First-principles data

[PBEsol] TaCuAg₂Te₄ [P4̄2m]: ΔE_f = -0.19 eV per atom
[PBEsol] AuGaTe2 [I-42d]: B_0 = 55 GPa
[r2SCAN] NaO3 [P21], at 10 GPa (remark: doubtful: the cells may differ in a second way, such as a distortion that only some of them made, so their differences needn't come from the stated change): theoretical density = 2.999 g/cc, volume change = -24.31 %
[HSE06] CsK4Cl5 [Immm]: calculated energy band gap = 6.24 eV
[r2SCAN+D3(BJ)] BaO₃ [Aea2], at 5 GPa: average volume per atom = 15.3 A^3/atom
[HSE06] Cd₃LiTlO₄ [Cm]: calculated energy band gap = 2.25 eV
[PBEsol] BeMgSe₂ [I4̄2d]: zero-frequency electronic refractive index (directional average) = 2.351, linear birefringence (e-ray index minus o-ray index) = -0.010
[HSE06] InCoIrLu [F4̄3m]: ΔE_f = -0.37 eV per atom